DFT results

r2SCAN gives an O atom (bonded to 1 Ga and 2 Zn; 3.54 Å from the defect) at an O vacancy (charge 0; the missing O was bonded to 2 In and 1 Ga; nearest metals In at 1.7 Å, In at 1.8 Å, Ga at 2.4 Å, Ga at 3.5 Å and In at 3.7 Å) in a-InGaZnO₄ (cooling rate 270 K/ps) (remark: not checked against measurements; a learned potential made the glass; includes a lasting rearrangement of the glass; with the core hole its sign may differ) an O 1s XPS binding energy shift (initial-state approximation) referenced to the mean of all O sites in the defect-free film of -0.06 eV and a defect-induced initial-state shift in the O 1s binding energy of the same atom of 0.33 eV.